{"compound": "a-SiO₂ (4.1 OH/nm²)", "system": "etch step (*O)Si(OH)3 + HCOOH(g) → *OH + Si(OCHO)(OH)3(g) (HCOOH breaking the last Si-O back bond; once the site has reacted with 2 H2O), scission of the 1.63 Å bond at the Si with starting Si-O bonds of 1.61, 1.61, 1.63 and 1.65 Å, in-plane cell area 1.45 nm²", "method": "HSE06-D3(BJ)//r2SCAN+rVV10", "remark": "r2SCAN+rVV10 missed its lab check on barriers; a higher saddle may lie on the way; one patch of a glass that a learned potential made; one site of one small amorphous model; the surface is metastable, as it has a lower form", "E_act (adsorbed reactants → TS) [eV]": 1.82, "TS energy relative to isolated reactants [eV]": 0.88, "backward activation energy E_a,b (adsorbed products as reference) [eV]": 1.30, "ΔE_overall (maximum of later-state minus earlier-state energy, incl. desorption) [eV]": 1.82}